First-principles data

When Rh₆CaGe₄ [P6̄m2] is calculated with r²SCAN, the g(E_F) is 0.39 per eV per atom.

We ran r2SCAN+rVV10 on Ag₂SbTe₂ [P1̄] and found that its EFG tensor eigenvalue V_zz for Sb is -23.5 ×10²¹ V/m², its (V_xx − V_yy)/V_zz at the Sb site is 0.50, its size of the Sb NMR quadrupolar coupling C_Q is 309 MHz and its Sb NQR frequency ν_NQR (highest line) is 88.7 MHz.

When MgAg₂BaF₆ [P2₁/c] is calculated with HSE, the calculated min. direct gap is 4.27 eV and the calculated E_g (with SOC) is 4.09 eV.

When Co₇V [P6̄m2] is calculated with r²SCAN, the imaginary part of the interband dielectric function at 3 eV is 19 and the imaginary part of the interband dielectric function at 5 eV is 5.5.